Task: estimate the phonons alone in r2SCAN, at 300 K result for Hf3Ti2PbB8 [No. 187].
Answer: r2SCAN electron mean free path at 300 K 24.6 nm

Task: estimate the r2SCAN+rVV10 result for Ba4GaSb3O12 [No. 141].
Answer: magnetic moment 0.00 μB per atom

Q: What does r2SCAN+rVV10 give for Li4In7AlGe4Sb4 [No. 3]?
A: The magnetic moment is 0.00 μB per atom.

Q: What does r2SCAN+rVV10 give for K2CdSnTe4 [No. 121]?
A: The magnetic moment is 0.00 μB per atom.

Task: estimate the r2SCAN+U, with independent particles result for IrV7O16 [Cmmm].
Answer: film extinction coefficient at 365 nm 1.24 and thin-film refractive index (n) at λ = 365 nm 3.07

Task: estimate the r²SCAN result for the (011) surface of YThB5 [P21/c].
Answer: γ_surf 1.85 J/m²

Q: What does r²SCAN give for NbW3 [No. 225]?
A: The shear elastic modulus is 125 GPa and the Young's modulus of elasticity is 327 GPa.

Q: What does r2SCAN+rVV10 give for Ba2BiF2 [No. 139]?
A: The K0 is 41 GPa.

Task: estimate the r2SCAN+rVV10 result for Tl2In4GeSe8 [No. 75].
Answer: average volume per atom 27.5 A^3/atom

Q: What does r²SCAN give for Na5Ca2SF2 [No. 164]?
A: The ΔEf is -1.68 eV/atom.

Q: What does r2SCAN+rVV10 give for the (10-3) surface of CH2ClF [P21]?
A: The γ_surf is 0.14 J/m².

Task: estimate the r²SCAN result for MoBe4C3 [P63/mmc].
Answer: ΔEf -0.26 eV/atom

Task: estimate the r2SCAN+rVV10 result for CuMg2InTe4 [No. 121] (element: Cu).
Answer: vdW-corrected r2SCAN ω_min over optical modes at Γ and cell-doubling modes 34 cm-1

Q: What does phonons at Γ and the response to a field (r2SCAN) give for ZnSiAsP [No. 24]?
A: The AMSET input static dielectric constant ε0 is 11.9 and the effective PO phonon energy ħω_PO is 42 meV.

Q: What does r²SCAN give for U2Fe3Co [No. 166]?
A: The width of the hyperbolic energy window is 0.00 eV, the chroma C* is 1, the lightness index L* is 81, the redness (a*) is 1, the colour coordinate b* is 1 and the minimum plasma energy over polarizations is 3.21 eV.

Q: What does harmonic phonons in HSE06 (as a correction to r2SCAN's, with PBEsol's Born charges) give for Li3O2 [No. 194] (element: O)?
A: The lowest ω_opt(Γ) from HSE06 (< 0 if imaginary) is 64 cm-1, the ω_max(Γ) (HSE06, no LO-TO splitting) is 603 cm-1, the lowest phonon frequency at cell-doubling wavevectors (HSE06, negative if imaginary) is 44 cm-1, the upper limit of the phonon spectrum calculated with HSE06 is 687 cm-1, the first moment of the normalized HSE06 phonon DOS is 388 cm-1 and the high-to-low edge ratio of the lowest-lying vibrational band gap with the HSE06 hybrid functional (1 for a gapless spectrum) is 1.

Q: What does r2SCAN+rVV10 give for the (001) facet of KGaSb4 [No. 62] (remark: may be polar)?
A: The γ_surf is 0.55 J/m².

Task: estimate the HSE result for K6Mg3As4S13 [No. 161].
Answer: calculated direct gap Eg^dir 3.20 eV, density ρ 2.30 g cm⁻³ and E_hull (compound itself excluded from the hull) 37 meV/atom

Task: estimate the r²SCAN result for SrLaC4 [No. 13].
Answer: shear elastic modulus 29 GPa and Young's modulus of elasticity 76 GPa

Q: What does r²SCAN give for Sc2IrAl [Fm-3m]?
A: The density ρ is 7.24 g cm⁻³, the E_hull (compound itself excluded from the hull) is 97 meV/atom, the atomization energy per atom is 5.48 eV/atom and the total density of states (TDOS) at EF is 0.32 per eV per atom.

Q: What does AMSET without the carriers' screening of phonons (r2SCAN's bands fitted to HSE06's, with spin-orbit coupling) give for GaAlSb2 [R3m]?
A: The Seebeck coefficient calculated with AMSET at 600 K and an electron concentration of 10¹⁹ cm⁻³ is -289 μV/K, the Fröhlich scattering rate for electrons in the pristine material at 600 K is 11.2 per ps and the ratio of POP to total scattering rate for electrons in the pristine crystal at T = 600 K is 71 %.

Q: What does r²SCAN give for the (100) facet of TaReB [No. 51]?
A: The γ_surf is 3.79 J/m².

Q: What does HSE06 without dispersion (on r2SCAN+rVV10's structures) give for Pb2TeI2 [No. 166] (scheme: MBD-FI, parts: layers)?
A: The exfoliation energy per unit area from dispersion-uncorrected HSE06 is -0.9 meV/Å^2.

Q: What does Boltzmann equation in r2SCAN give for SrZn2(AsO4)2 [P21/c]?
A: The off-diagonal share of the lattice thermal conductivity at 300 K from r2SCAN Boltzmann transport is 30.30 % and the average frequency-normalised phonon broadening at 300 K at the r2SCAN level is 3.6 %.